According to PBEsol+DMFT, monoclinic intermetallic Ca4Ni4Al in No. 12 has a largest long-lived d-shell local moment in the paramagnetic state of 0.059 μ_B, a largest instantaneous d-shell magnetic moment of 0.925 μ_B and a quasiparticle mass renormalisation of 1.206.
At the PBEsol level, tetragonal intermetallic Ni4Cd3Al in No. 139 (in the Pd4Cd3Al lattice) (remark: doubtful) shows a ν_VRH of 0.314 and an isotropic aggregate VP of 3.511 km/s.
At the r2SCAN level, monoclinic Ag2HgSiS2Te2 in No. 5 shows a theoretical minimum vertical band gap of 0.699 eV.
At the r2SCAN level, Zr3TiC2In2 in P3m1 shows a mass per unit volume of 6.791 g/cc, a mean distance to the closest neighbouring atom of 2.466 Å, a lattice parameter a of 3.310 Å, a c of 14.83 Å and a ⟨dNN⟩ (In site, 12-fold coordination) of 3.229 Å.
At the HSE06 level, trigonal Sr3Fe2SnS9 (strontium iron tin sulfide) in No. 164 (remark: doubtful: it includes the strain energy of another functional's geometry) shows an enthalpy of formation of -0.81 eV atom⁻¹.
At the LDA level, Cd3SSeTe in Imm2 shows a theoretical minimum vertical band gap of 0.301 eV.
According to r2SCAN, orthorhombic BaBF5 in No. 31 ((001) biaxial strain, ε = +1.5%) has a theoretical minimum vertical band gap of 8.641 eV.
At the PBEsol level, rhombohedral intermetallic FeMn3Ni3 in No. 160 shows a volume of 10.3 Å³/atom.